diffusion of Si along the fcc Rh Σ5 (210)[001] symmetric tilt GB | DFT-PBEsol (remark: the same calculation in r2SCAN missed its lab check) | energy change on segregation from the lowest-energy site in bulk Rh (negative if energetically favourable) -0.95 eV
S diffusion along the coincidence interface of Rh(111) with Ti-terminated TiN(111), matched at 16:13 surface cells, rotated by 13.9°, TiN strained by -0.4% and -0.4% | RPBE (remark: the same calculation in r2SCAN missed its lab check; an idealized interface) | energy change on segregation from the lowest-energy site in bulk Rh (negative if energetically favourable) -0.66 eV